Simulation summary

One impact of a neutral 25 eV Kr atom on bare W(110) (incident along the normal, on a line that passes 0.87 Å from W at the top and 0.84 Å from W 2.1 Å below the top, slab at 0 K, depths below the host's highest atom, negative above it) was studied in r2SCAN molecular dynamics (remark: one trajectory, not a mean), where its instantaneous separation r between the projectile and its nearest neighbour at 1.3 fs equals 4.39 Å, its instantaneous separation r between the projectile and its nearest neighbour at 9.8 fs equals 3.76 Å, its instantaneous separation r between the projectile and its nearest neighbour at 18.4 fs equals 3.13 Å, its instantaneous separation r between the projectile and its nearest neighbour at 27 fs equals 2.51 Å, its instantaneous separation r between the projectile and its nearest neighbour at 36.2 fs equals 1.94 Å and its instantaneous separation r between the projectile and its nearest neighbour at 42.9 fs equals 1.73 Å. Al3 Ru2 (space group I4/mmm) (Os2Al3-type structure, in shear on (110) along [1-10], other stresses relaxed) was studied in DFT-r2SCAN, where its G (small strain) equals 110 GPa. Lithium diffusion by exchange with a vacancy in N3 Nb4 (space group I4/mmm) (on Nb's site, paired with a vacancy of Nb) was studied in DFT-r2SCAN, where its net Bader charge of the Li atom in the transition state equals 0.88 e, its magnetic moment of Li at the transition state equals 0 μB, its saddle-point relaxation volume equals -4.3 Å3, its minimum Li-N distance at the transition state equals 2.08 Å and its minimum Li-Nb distance at the transition state equals 2.68 Å. Within DFT-HSE06, an interstitial O atom near the interface of a HfO2 layer on Si(001) (0.6 Å into the Si from interface 2, the lower (001) face of Si against HfO2, bonded to 2 Si at charge 0, bonded to 1 Hf + 1 Si at charge -2) (remark: one site in one model; a metastable level; includes a wider rearrangement of the stack; its rebonding leaves an atom further out short of a bond; the defect moves or rebonds away from this site; its depth differs with its charge; this method missed its lab check; includes rebonding) is found to have a mass-weighted atomic displacement on charge capture or emission, ΔQ (-1/-2) of 13.9 amu^½ Å.